{"compound": "clean a-InGaZnO4 slab", "system": "Cl atom (bonded to Si; Cl-Si 2.12 Å; one of 3 alike) of intact adsorbed Si2Cl6, coverage 0.86 per nm²", "method": "PBEsol ΔSCF on r2SCAN+rVV10 geometries", "remark": "not checked against measurements; one small patch, and a learned potential made the glass; at best metastable, as a reacted form is lower", "Cl 2p3/2 core-level shift with respect to Si-bound Cl in gaseous Si2Cl6 [eV]": -1.52}
{"compound": "amorphous SiO2 with 4.1 OH/nm²", "system": "band of the C-H stretch of CH2 bonded to C and N (the lower in wavenumber of 2 such; one mode per cell) at the reacting site after the step O-H* + O-Hf(NEtMe)3* → (O)2Hf(NEtMe)2* + HNEtMe (earlier: Hf(NEtMe)4 binds at O-H and loses NEtMe as HNEtMe), 1.5 nm² cell", "method": "DFT-PBEsol", "remark": "such values missed their lab check in r2SCAN+rVV10; one small patch, and a learned potential made the glass; the product may have lower forms", "harmonic normal-mode frequency [cm⁻¹]": 2872}